We ran GGA-PBE on a (110)-oriented surface of SrAg2 intermetallic (space group Imma, no. 74) (8.2 Å film) and found that its vacuum work function is 3.24 eV.

When Zr substituting for Y in YSc2AlN4 (space group P2/m) (1 in 4) is calculated with GGA-PBE (remark: doubtful: it includes the strain energy of another functional's geometry), the substitution energy is -0.94 eV.

We ran rigid-ion Morse (force field) on the (110) surface of Mg3ZnO4 (space group P4/mmm) (10.7 Å film) and found that its surface energy is 1.08 J/m^2.

When an atomically thin sheet of Zn2PBr (space group R3m, no. 160) (2 layers) is calculated with DFT-LDA, the energy of cleavage is 0.20 J/m^2.

When P at the Se position (P_{Se}) in SbSeI (space group Pnma, no. 62) (1 in 8) is calculated with DFT-LDA (remark: doubtful), the net spin magnetic moment per cell is 0.001 μ_B and the maximum atom-resolved spin moment is 0.000 μ_B.

When a neutral Al vacancy (V_{Al}) (site 4 of 4) in ordered AlTe0.25Se0.25S0.5 (space group P3m1, no. 156) (32-atom cell) is calculated with HSE (remark: doubtful), the net spin magnetic moment per cell is 0.000 μ_B and the maximum atom-resolved spin moment is 0.000 μ_B.

When a neutral Si antisite on the Ge site (Si_{Ge}) (site 3 of 4) in Ge4SiC (space group P3m1, no. 156) (24-atom cell, from the pure elements) is calculated with GGA-PBEsol (remark: doubtful: it includes the strain energy of another functional's geometry), the formation energy is -0.04 eV.

When lead tin telluride (Pb4SnTe5) (space group R-3m, no. 166) is calculated with HSE, the calculated band gap is 0.98 eV. In the lab, Pb0.8Sn0.2Te (alloy, Fm-3m) shows a band gap of 0.21 eV (300 K, p-type, electrolyte contact, near-surface region, capacitance-voltage extrapolation).

When Sn at the Ge position (Sn_{Ge}) (6-fold site) in ZrGe3Si2N8 (space group Imm2, no. 44) (1 in 6) is calculated with HSE06@PBE, the calculated max. energy gap near E_F is 2.697 eV and the calculated E_LUMO − E_HOMO is 2.697 eV.

When the (11-20) surface of SbPbAsO6 (space group P312) (10.4 Å film) is calculated with r²SCAN, the mean nearest-neighbour distance is 1.901 angstrom, the vertical distance between the film's topmost and bottommost nuclei is 10.01 angstrom and the minimum atomic pair distance r_min is 1.684 angstrom.

When ordered Hf0.5Ti0.5N (space group P4/mmm, no. 123) is calculated with DFT-LDA, the calculated band gap is 0.00 eV.

When a (100)-oriented surface of hafnium tin oxide (HfSnO4) (space group Cmmm, no. 65) (16.9 Å film) is calculated with GGA-PBEsol, the calculated band gap is 1.39 eV.